{"formula": "SrPdO2", "sg": "P4/mmm", "xc": "PET-MAD-S 1.6 (machine-learned potential)", "cell volume per atom [Å^3/atom]": 14.1}
{"formula": "Ta4WTiC6", "sg": "C2/m, monoclinic", "case": "+2.4% biaxial strain parallel to (100)", "xc": "PET-MAD-S 1.6 (machine-learned potential)", "cell volume per atom [Å^3/atom]": 11.1}
{"formula": "Co3Pt3PdZn", "sg": "P4mm, tetragonal", "xc": "MACE-MPA-0 (machine-learned potential)", "frequency of the lowest Γ-point optical mode (negative values denote imaginary frequencies) [cm-1]": 55.15}
{"formula": "SnPbO2", "sg": "P4mm, tetragonal", "case": "-3% biaxial strain parallel to (001)", "xc": "PBE+D3(BJ)", "frequency of the lowest Γ-point optical mode (negative values denote imaginary frequencies) [cm-1]": 100.1}
{"formula": "delta1-MoN", "case": "-2% biaxial strain parallel to (10-10)", "xc": "PBEsol", "frequency of the lowest Γ-point optical mode (negative values denote imaginary frequencies) [cm-1]": 527.1}
{"formula": "NbMo2S3Se3", "sg": "P3m1, trigonal", "case": "+1.5% biaxial strain parallel to (0001)", "xc": "GFN1-xTB (tight binding)", "remark": "doubtful: it relaxed to a cell whose proportions differ from the given one's by over 8%", "calculated E_g [eV]": 0.00}
{"formula": "WMoS3Se", "sg": "P3m1", "case": "-3% uniaxial strain along [0001]", "xc": "PBE+D3(BJ)", "frequency of the lowest Γ-point optical mode (negative values denote imaginary frequencies) [cm-1]": 40.43}
{"formula": "GaS", "sg": "P63/mmc, hexagonal", "xc": "LDA", "DOS within ~0.2 eV of E_F [states/eV per atom]": 0.273, "⟨v_F⟩ [10⁵ m/s]": 8.541, "relative energy E_rel (reference: R-3m structure) [meV/atom]": 195.2}